Simulation summary

adsorbate-free Ru(0001), Sn atom (bonded to 3 Ru of the surface) of reacted SnCl4 (split into Sn (on Ru) and 4 × Cl (on Ru)), surface coverage 0.99 nm⁻² / r²SCAN+rVV10 (remark: other products may be lower) / shortest bond length Sn-Ru (to the surface) 2.64 Å / longest bond length Sn-Ru (to the surface) 3.14 Å / height above the adsorbate-free surface's top heavy atom 2.2 Å